Formula	Space group	Case	Method	Result
CaF2-type cobalt disilicide	-	Co$_{Si}^{×}$ center, 24-atom cell	r2SCAN	density of states within about 0.4 eV of the Fermi level 0.368 states/eV per atom; spin polarisation near the Fermi level 7.40 %; net spin moment of the cell 1.841 μB; largest spin moment on one atom 1.677 μB
Cd1 Mg1 S1 Se1(11-20)	P3m1, trigonal	16.7 Å film	HSE06@PBE	ionization energy 6.8 eV